| Crystal | Space group | Functional | Gravimetric heat capacity at constant volume (298 K) [J g⁻¹ K⁻¹] |
|---|---|---|---|
| K₂Sn₂Si₂O₇ | P3̄m1 | r²SCAN | 0.494 |
| Gd(SO₄)F | Pnma | r²SCAN | 0.443 |